First-principles data

formula	system	functional	q_ads (Bader) [e]	adsorption-induced work function change [eV]	highest unscaled harmonic adsorbate frequency ω_max [cm-1]
NH2* on Rh(211) at an EtCp precoverage of 1.7 nm⁻²	A = 1.78 nm²	rev-vdW-DF2	-0.28	-0.15	3445